Zn₂Ga₂O₅ [R3m, rhombohedral]
functional: r2SCAN with spin–orbit coupling
undoped carriers of each sign (900 K): 2.5e+15 per cm³

HgCd3S4 [Pmn21]
functional: HSE06 with spin–orbit coupling
undoped carriers of each sign (900 K): 6.4e+14 per cm³

Se₂S [P2₁, monoclinic]
functional: HSE06 with spin–orbit coupling
undoped carriers of each sign (900 K): 3.6e+14 per cm³

Sr₂CdUO₆ [P2₁/c, monoclinic]
functional: r2SCAN with spin–orbit coupling
undoped carriers of each sign (900 K): 1.9e+16 per cm³

Bi₃SbSe₆ [P2₁/m, monoclinic]
functional: r2SCAN with spin–orbit coupling
remark: The undoped crystal's own electrons and holes change the coefficient by 10 μV/K or more up to 10¹⁸ per cm³ at 600 K and up to 10¹⁹ at 900 K, and the second set's often at heavier doping and lower temperature too. Those values, of which some even have their sign reversed, hang on the gap, and on giving electrons and holes the same relaxation time. r2SCAN usually makes a gap too narrow. HSE06 gives these bands a gap of 0.86 eV
undoped carriers of each sign (300 K): 9.9e+13 per cm³

Ca₂Sc₂Si₂O [I4/mmm, tetragonal]
functional: HSE06 with spin–orbit coupling
undoped carriers of each sign (300 K): 7e+19 per cm³
undoped carriers of each sign (600 K): 1.1e+20 per cm³
undoped carriers of each sign (900 K): 1.5e+20 per cm³

Ca₃TeSe₂ [P-3m1, trigonal]
functional: HSE06 with spin–orbit coupling
undoped carriers of each sign (900 K): 2.1e+14 per cm³

orpiment (As₂S₃) [P2₁/c, monoclinic]
functional: r2SCAN with spin–orbit coupling
undoped carriers of each sign (900 K): 8.4e+14 per cm³